DFT results

crystal  case  method  remark  calculated gap of the thin slab with its surface states (before the step) [eV]  highest occupied level of the slab (before the step, relative to vacuum) [eV]  lowest unoccupied level of the slab (before the step, relative to vacuum) [eV]  calculated gap of the thin slab with its surface states (at the transition state) [eV]  calculated gap of the thin slab with its surface states (after the step, with any gaseous product gone) [eV]  highest occupied level of the slab (after the step, with any gaseous product gone, relative to vacuum) [eV]
H-terminated Si(111) (one H per surface Si atom)  etch step (*Si)GeH2(OH) + H2O(g) → *SiH + GeH2(OH)2(g) (H2O breaking the last Ge-Si back bond), periodic slab with a lateral area of 1.15 nm²  HSE06-D3(BJ)//r2SCAN+rVV10  its k-points omit Γ, so the gap may be too wide; the reference surface relaxed to a lower form  1.85  -5.56  -3.70  1.85  1.85  -5.27